HSE06 run on AcBiTe (Pnma) finished: theoretical VBM–CBM gap = 0.00 eV